[PBEsol on HSE06 geometries] La-incorporated HfO2/SiO2 on Si(001), Si dangling bond (backed by three Si) (charge +1; 1.0 Å into the Si from the Si/SiO2 interface at the channel's upper face; nearest its centre are Si at 0.0 Å, Si at 2.3 Å and Si at 2.3 Å) in a stack (remark: atoms' shifts narrowly missed their lab check; one small model of the interface): initial-state Si 2p binding-energy shift caused by the defect (one atom 4.1 Å from the defect's centre) = 0.25 eV, initial-state Si 2p binding-energy shift caused by the defect (one atom 4.2 Å from the defect's centre) = 0.16 eV
[r2SCAN+rVV10] polar orthorhombic (Pca21) ZrO2, (111) film at 0% biaxial strain, uniform polarization reversal through the tetragonal structure: volume per cation site (at the transition state) = 33.95 Å³, calculated band gap (at the transition state) = 4.69 eV
[r2SCAN with semicore states] amorphous In-Ga-O with In:Ga = 1:5, Ga atom (bonded to 4 O at 1.85 to 1.91 Å), quenched structure 1, no defects (remark: such values missed their lab check; a learned potential made the glass): quadrupole coupling C_Q of ⁷¹Ga = -22.9 MHz
[r2SCAN-D4//ωB97X-D3(BJ)] the gas-phase dissociative electron attachment e⁻ + SiEt(NMe2)2 → Si(NMe2)2 + C2H5⁻ (remark: not checked against measurements): thermochemical threshold energy at 0 K = 2.05 eV
[PW6B95-D3(BJ)//ωB97X-D3(BJ)] pre-reaction complex of the gas-phase reaction Si(CH3)3(OCH3) + SiF(OSiH3)3 → SiF(CH3)3 + Si(OCH3)(OSiH3)3, singlet; second reactant: a molecular model of a fluoride; surface modeled: silica (remark: not checked against measurements): enthalpy at 298 K relative to the separated reactants = -34.4 kJ/mol
[PBE0-D3(BJ)//ωB97X-D3(BJ)] gas-phase dissociation Ni(C2Me2)(CO)2 → Ni(CO)2 + MeC≡CMe, C2Me2: 2-butyne (remark: not checked against measurements): bond dissociation energy at 0 K = 1.61 eV
[LDA on r2SCAN+rVV10 geometries] O in place of N at the 180° domain wall on (21-30) in wurtzite AlN, an IDB* with a kink every 2½ cells, whose step moves those kinks, at +4% biaxial strain across the polar axis, charge +1, one defect per 83 Å² of wall (remark: not checked against measurements; uncorrected for its images' field, which can attract the wall): binding energy to the wall (positive if they attract) = 0.098 eV, size of its energy difference between the two domains = 0.001 eV
[PBE0-D3(BJ)] gas-phase reaction InH2I → InHI + H: In-H distance to the leaving ligand in the reactant = 1.710 Å, total Wiberg-Mayer bond order to the leaving ligand = 0.91, relaxed force constant of the bond that breaks = 199 N/m, Bader charge on the leaving ligand in the reactant = -0.32 e, electronic dissociation energy to unrelaxed fragments = 288 kJ/mol
[RPBE-D3//r2SCAN+rVV10] GeEt4 adsorbed on α-cristobalite SiO2(101) with 4.9 single silanols per nm², coverage 0.61 per nm², intact (remark: the same calculation in r2SCAN+rVV10 missed its lab check): adsorption energy (negative if bound) = -0.60 eV
[RPBE on r2SCAN+rVV10 geometries] one Sb atom on a substrate-free 1T-HfS2 single layer with an isolated S vacancy in the upper atomic plane of S (remark: the same calculation in r2SCAN+rVV10 missed its lab check; may not be converged): binding energy (at its deepest site, against the free atom, positive if bound) = 2.27 eV, energy relative to the free atom (at the transition state for passing through) = 1.88 eV, energy relative to an adatom on the pristine sheet (at its deepest site) = -2.19 eV, energy relative to an adatom on the pristine sheet (at the transition state for passing through) = 1.96 eV
[DFT (r2SCAN)] wurtzite AlN, phosphorus on the aluminum site, charge +2, atom: Al with 4 N at 1.86 to 2.01 Å, 3.1 Å from the defect: Bader charge of Al (ground state) = 2.40 e, change in the Bader charge of Al (from the perfect crystal) = 0.00 e
[DFT (r2SCAN)] low-density amorphous structure of InGaZnO4 at 5.53 grams per cubic centimetre, O atom (bonded to 2 Ga; to 2 Ga and 1 Zn without the defect; 2.57 Å from the defect) at an O vacancy (charge +2; the missing O was bonded to 1 In, 2 Ga and 1 Zn; nearest metals In at 2.4 Å, Ga at 2.5 Å, Zn at 2.5 Å, Ga at 2.7 Å and Ga at 3.3 Å) (remark: such values missed their lab check; a learned potential made the glass; the sign means little, as η is near 1): quadrupole coupling C_Q of ¹⁷O = 4.68 MHz, field-gradient asymmetry η = 0.95
[PBE0-D3(BJ)//ωB97X-D3(BJ)] gas-phase dissociation SnMe3(NC4H8) → SnMe2(NC4H8) + CH3, ligand: pyrrolidino (remark: not checked against measurements): bond dissociation energy at 0 K = 2.72 eV
[rev-vdW-DF2] cluster of 6 Ru atoms on the bare (010) surface of α-MoO3, most stable structure located, not reacted with the substrate (remark: the same calculation in r2SCAN+rVV10 missed its lab check): binding energy per atom against isolated adatoms (positive if bound) = 0.95 eV, energy per atom relative to the bulk metal = 2.02 eV, binding energy per atom against free atoms (positive if bound) = 5.14 eV, energy to split into adsorbed clusters of 4 and 2 atoms = 0.53 eV, energy to split into adsorbed clusters of 3 and 3 atoms = 1.05 eV
[transition-state theory on optB88-vdW//r2SCAN+rVV10] amorphous Al2O3 with 7.2 OH/nm², trichloro(propyl)silane adsorbed, 1.11 nm² supercell (remark: not checked against measurements; includes a surface proton's move; one patch of a glass that a learned potential made; the slab has a lower form): Arrhenius activation energy of molecular desorption (250 °C) = 0.77 eV, log10 of the rate constant of molecular desorption in s⁻¹ (150 °C) = 9.4, log10 of the rate constant of molecular desorption in s⁻¹ (250 °C) = 11.2, log10 of the rate constant of molecular desorption in s⁻¹ (350 °C) = 12.4
[HSE06 ΔSCF on r2SCAN+rVV10 geometries] pristine MgO (100) facet, surface O atom (bonded to 4 Mg, and to Si of the adsorbate; 0.5 Å above the adsorbate-free surface's top heavy atom) beside the adsorbed product of the step SiMe3(NMe2) → SiMe3* + NMe2*, adsorbed at an areal density of 0.71/nm² (remark: its lab check passed, but had no case like this; the product may have lower forms): core-level O 1s binding energy (from the vacuum level of the adsorbate-free surface, calibrated to one measured line) = 535.43 eV, core-level O 1s binding-energy shift (relative to the substrate's own line) = 1.74 eV